Crystal & Symmetry & Functional & Remark & Formation energy [eV/atom] & measured \\
\hline
Zn7Al & I4/mmm & PET-MAD-S 1.6 (machine-learned potential) & - & 0.02 & - \\
Zn$_{5}$SSe$_{2}$Te$_{2}$ & #8 & r2SCAN+D3(BJ)-ATM+SOC & doubtful: it includes the strain energy of another functional's geometry & -0.72 & - \\
Ti-Ru-Ni-Bi compound Ti$_{2}$RuNiBi$_{2}$ & #122 & DFT (LDA) & doubtful: it includes the strain energy of another functional's geometry & -0.24 & - \\
Mg2ZnN2 & I4/mmm & PET-OMat-S+D3(BJ) (machine-learned potential) & - & -0.61 & - \\
Zn2SiO4-V & Imma & r2SCAN+D3(BJ) & - & -2.21 & Zn2SiO4 (R-3): formation enthalpy -1644 kJ/mol \\
Ba$_{2}$Zn$_{2}$SiSn & #187 & DFT (LDA) & doubtful: it includes the strain energy of another functional's geometry & -0.42 & - \\
NbVTaTiO$_{8}$ & #25 & AM05 & doubtful: it includes the strain energy of another functional's geometry & -2.55 & - \\
BaCu$_{2}$Sb$_{2}$ (barium copper antimonide) & #129 & MS-B86bl & doubtful: it includes the strain energy of another functional's geometry & -0.51 & - \\